DFT results

We ran DFT (r2SCAN) on La2Rh4SnGe3 in P-4m2 and found that its occupation n_5s per Sn atom is 1.3, its Sn 5s-band center vs. EF (occupied states) is -7.94 eV, its occupation n_5p per Sn atom is 2.5, its Sn 5p-band center vs. EF (occupied states) is -3.37 eV, its occupation n_4s per Ge atom is 1.4 and its Ge 4s-band center vs. EF (occupied states) is -9.12 eV.

When Ac1 Ir1 Ni1 O6 in P312, no. 149 is calculated with r²SCAN+U, the occupation n_3d per Ni atom is 8.0, the occupied Ni 3d band centre relative to the VBM is -3.47 eV, the occupation n_6d per Ac atom is 0.9, the occupied Ac 6d band centre relative to the VBM is -3.61 eV, the occupation n_5f per Ac atom is 0.4 and the occupied Ac 5f band centre relative to the VBM is -2.98 eV.

We ran r²SCAN+rVV10 on La6 Sb2 Si1 Te3 in C2/m, no. 12 and found that its occupation n_5d per La atom is 2.0, its occupation n_4f per La atom is 0.2, its La 4f-band center vs. EF (occupied states) is -1.99 eV, its occupation n_3p per Si atom is 3.1, its Si 3p-band center vs. EF (occupied states) is -1.36 eV and its occupation n_5s per Sb atom is 1.5.

We ran DFT (r2SCAN) on Y5Ru4Ga in P4/mmm and found that its occupation n_4p per Ga atom is 2.2 and its Ga 4p-band center vs. EF (occupied states) is -1.85 eV.

We ran DFT (r2SCAN) on Cu1 Dy1 Pb1 in P63mc, no. 186 and found that its occupation n_6p per Pb atom is 3.2 and its Pb 6p-band center vs. EF (occupied states) is -2.74 eV.

When In1 Te2 Y1 in C2/m, no. 12 is calculated with r²SCAN+rVV10, the occupation n_4d per Y atom is 1.9, the occupation n_5s per In atom is 1.8, the occupied In 5s band centre relative to the VBM is -3.80 eV, the occupation n_5p per In atom is 1.2, the occupation n_5s per Te atom is 1.7 and the occupied Te 5s band centre relative to the VBM is -11.05 eV.

We ran DFT (r2SCAN) on La5MgCu4 in P4/mmm and found that its occupation n_5d per La atom is 2.4, its La 5d-band center vs. EF (occupied states) is -1.74 eV, its occupation n_4f per La atom is 0.2, its La 4f-band center vs. EF (occupied states) is -1.32 eV, its occupation n_3d per Cu atom is 9.7 and its Cu 3d-band center vs. EF (occupied states) is -3.04 eV.

When Hf2 In1 Ti1 in P4/mmm, no. 123 is calculated with DFT (r2SCAN), the occupation n_5d per Hf atom is 3.1, the Hf 5d-band center vs. EF (occupied states) is -1.72 eV, the occupation n_3d per Ti atom is 2.8, the Ti 3d-band center vs. EF (occupied states) is -1.24 eV, the occupation n_5s per In atom is 1.1 and the In 5s-band center vs. EF (occupied states) is -6.33 eV.

We ran DFT (r2SCAN) on Pt2 Sc1 Sn1 in Fm-3m, no. 225 and found that its occupation n_5p per Sn atom is 2.9 and its Sn 5p-band center vs. EF (occupied states) is -4.40 eV.

We ran DFT (r2SCAN) on Co8 Mg1 Zr3 in R3m, no. 160 and found that its occupation n_4d per Zr atom is 3.3, its Zr 4d-band center vs. EF (occupied states) is -2.60 eV, its occupation n_3d per Co atom is 7.8 and its Co 3d-band center vs. EF (occupied states) is -2.45 eV.

When Ba2TiPoO6 in Fm-3m is calculated with DFT (r2SCAN), the occupation n_2p per O atom is 5.1 and the occupied O 2p band centre relative to the VBM is -2.82 eV.

When Au1 Hf5 Sb3 in P63/mcm, no. 193 is calculated with DFT (r2SCAN), the occupation n_5d per Hf atom is 3.3, the Hf 5d-band center vs. EF (occupied states) is -2.43 eV, the occupation n_5d per Au atom is 9.5, the Au 5d-band center vs. EF (occupied states) is -5.64 eV, the occupation n_5s per Sb atom is 1.4 and the Sb 5s-band center vs. EF (occupied states) is -10.64 eV.

When Al1 S9 Sb1 Y4 in Aea2, no. 41 is calculated with DFT (r2SCAN), the occupation n_4d per Y atom is 1.7, the occupation n_3p per Al atom is 1.6, the occupation n_5s per Sb atom is 1.8, the occupied Sb 5s band centre relative to the VBM is -7.93 eV, the occupation n_5p per Sb atom is 2.4 and the occupation n_3p per S atom is 4.7.

When Ta2VMn3 in P63/mmc is calculated with DFT (r2SCAN), the occupation n_5d per Ta atom is 4.1, the Ta 5d-band center vs. EF (occupied states) is -2.19 eV, the occupation n_3d per V atom is 3.9, the V 3d-band center vs. EF (occupied states) is -1.88 eV, the occupation n_3d per Mn atom is 5.8 and the Mn 3d-band center vs. EF (occupied states) is -2.38 eV.

We ran DFT (r2SCAN) on Fe1 Ta1 in Pm-3m, no. 221 and found that its occupation n_5d per Ta atom is 4.0, its Ta 5d-band center vs. EF (occupied states) is -2.81 eV, its occupation n_3d per Fe atom is 6.8 and its Fe 3d-band center vs. EF (occupied states) is -2.18 eV.

We ran DFT (r2SCAN) on Ru3 Si7 Y1 in R-3c, no. 167 and found that its occupation n_4d per Y atom is 2.1, its Y 4d-band center vs. EF (occupied states) is -2.88 eV, its occupation n_4d per Ru atom is 7.6, its Ru 4d-band center vs. EF (occupied states) is -2.65 eV, its occupation n_3p per Si atom is 2.6 and its Si 3p-band center vs. EF (occupied states) is -4.11 eV.